First-principles data

alpha-aluminum oxide, substitutional Cr impurity at the Al site, charge -2, spin 5/2, about C3 symmetry, nucleus: O with 4 Al at 1.86 to 1.98 Å, 2.99 Å from the atom with the most spin, mean of 3 alike
functional: HSE06
¹⁷O HFC principal value A_ii (lowest in magnitude): -3.77 MHz
¹⁷O A-tensor eigenvalue of intermediate magnitude: -3.85 MHz
¹⁷O A-tensor eigenvalue of largest magnitude: -6.02 MHz
core-polarization contribution to the ¹⁷O isotropic hyperfine coupling constant: 0.28 MHz

HfO2 (hafnia) (space group #29), complex formed by a substitutional Zr impurity at the Hf site and a substitutional Y impurity at the Hf site, charge +1, spin 1, about C1 symmetry, nucleus: O with 3 Hf at 2.06 to 2.30 Å and 1 O at 2.31 Å, 2.81 Å from the atom with the most spin
functional: HSE06
remark: the electron may be partly the host's own
¹⁷O HFC principal value A_ii (lowest in magnitude): 5.20 MHz
¹⁷O A-tensor eigenvalue of intermediate magnitude: 6.15 MHz
¹⁷O A-tensor eigenvalue of largest magnitude: -80.4 MHz
core-polarization contribution to the ¹⁷O isotropic hyperfine coupling constant: 24.7 MHz